First-principles data

r2SCAN gives Nb2BS MAX phase a magnetization M of 0.00 μB per atom.

r2SCAN+rVV10 gives TlAgTe (#62) a magnetization M of 0.00 μB per atom.

r2SCAN+rVV10 gives HfBBr (#160) a magnetization M of 0.00 μB per atom.

r2SCAN gives CuAl2Ge2As5 (#44) a magnetization M of 0.00 μB per atom.

r2SCAN+rVV10 gives K6PdTe2 (#174) a magnetization M of 0.00 μB per atom.

r2SCAN+rVV10 predicts that Cs2KCuO2 (P42/mnm) has a magnetization M of 0.00 μB per atom.

r2SCAN+rVV10 gives MnCd2P2 (#12) a magnetization M of 0.00 μB per atom.

r2SCAN+rVV10 gives KBa4Nb3S12 (P1) a magnetization M of 0.00 μB per atom.